Calculated properties

compound; case; functional; remark; minimum segregation energy over all sites, relative to a substitutional site in bulk Cu (negative if bound) [eV]
Sb at the fcc Cu Σ13 (320)[001] symmetric tilt boundary; one solute atom per 0.69 nm²; r²SCAN; this method missed its lab check; -1.00
platinum at the coincidence-lattice interface of copper (111) with the tantalum-terminated (0001) face of WC-type TaN; one solute atom per 0.66 nm², matched at 4:3 surface cells, rotated by 30°, TaN strained by -0.6% and -0.6%; RPBE; "not checked against measurements; an idealized interface, with no sites tried inside the TaN"; -0.43